DFT results

r²SCAN run on ClKO3S (space group No. 62) finished: volume = 18.0 Å³/atom
r²SCAN run on Gd3TaO7 (space group P-1) finished: electrons per atom (filled shells, O 2p) = 4.9, band centre from the valence band top (filled shells, O 2p) = -2.13 eV
r²SCAN run on Ge3La2PdZn4 (space group No. 115) finished: electrons per atom (filled shells, Zn 3d) = 9.9, band centre from the Fermi level (filled shells, Zn 3d) = -7.78 eV, electrons per atom (filled shells, Ge 4s) = 1.5, band centre from the Fermi level (filled shells, Ge 4s) = -9.04 eV, electrons per atom (filled shells, Ge 4p) = 3.6, band centre from the Fermi level (filled shells, Ge 4p) = -3.13 eV
r²SCAN run on B2Co5SiZn2 (space group No. 127) finished: colour CIELAB (L*) = 75, colour CIELAB (a*) = 4, colour CIELAB (b*) = 8, colour CIELAB (C*) = 9
r²SCAN run on O24Sb3Sc11 (space group No. 1) finished: elastic constant (C45) = 6.3 GPa, elastic constant (C46) = 6.7 GPa, elastic constant (C56) = 13.2 GPa
r²SCAN run on Ga2Pd9Pt (space group No. 123) finished: mean interband ε2 from 800 to 2500 nm = 66
r²SCAN run on Mo2ScY (space group No. 99) finished: electrons per atom (filled shells, Y 4d) = 2.2, band centre from the Fermi level (filled shells, Y 4d) = -1.33 eV, electrons per atom (filled shells, Sc 3d) = 1.7, band centre from the Fermi level (filled shells, Sc 3d) = -1.29 eV, electrons per atom (filled shells, Mo 4d) = 5.3, band centre from the Fermi level (filled shells, Mo 4d) = -2.02 eV
r²SCAN run on AgCuSe3Zr (space group No. 63) finished: formation energy = -0.82 eV/atom